Computed values

crystal & space group & functional & energy of formation [eV per atom] \\
\hline
Sr2Pt3Al5 & Cmc21 & DFT-r2SCAN & -0.8 \\
Ba2ThPuS6 & P21/c & r2SCAN+rVV10 & -2.2 \\